{"formula": "AlHf2NZr", "sg": "Cmcm, #63", "case": "He_{i}", "xc": "DFT-r2SCAN", "change in total magnetic moment of the cell on adding one He atom [μB]": 0.00}
{"formula": "C2GaHf4", "sg": "Cmcm, #63", "case": "He_{i}", "xc": "DFT-r2SCAN", "change in total magnetic moment of the cell on adding one He atom [μB]": 0.00}
{"formula": "Al2C3V5", "sg": "R-3m, #166", "case": "He_{i}", "xc": "DFT-r2SCAN", "change in total magnetic moment of the cell on adding one He atom [μB]": 0.00}
{"formula": "C2V5", "sg": "C2/c, #15", "case": "He_{i}", "xc": "DFT-r2SCAN", "change in total magnetic moment of the cell on adding one He atom [μB]": 0.00}
{"formula": "NbRh2", "sg": "Cmmm, #65", "case": "He_{i}", "xc": "DFT-r2SCAN", "change in total magnetic moment of the cell on adding one He atom [μB]": 0.00}
{"formula": "Hf2ZrIrN", "sg": "Cmcm", "case": "interstitial He", "xc": "DFT-r2SCAN", "change in total magnetic moment of the cell on adding one He atom [μB]": 0.00}
{"formula": "La2MgMnO6", "sg": "R-3, #148", "case": "He_{i}", "xc": "DFT-r2SCAN", "change in total magnetic moment of the cell on adding one He atom [μB]": 0.00}
{"formula": "Sc2C", "sg": "P-3m1", "case": "interstitial He", "xc": "DFT-r2SCAN", "change in total magnetic moment of the cell on adding one He atom [μB]": 0.86}
{"formula": "Al2NiSr", "sg": "Cmcm, #63", "case": "He_{i}", "xc": "DFT-r2SCAN", "change in total magnetic moment of the cell on adding one He atom [μB]": 0.00}
{"formula": "CdRh2O4", "sg": "Fd-3m", "case": "interstitial He", "xc": "DFT-r2SCAN", "change in total magnetic moment of the cell on adding one He atom [μB]": 0.00}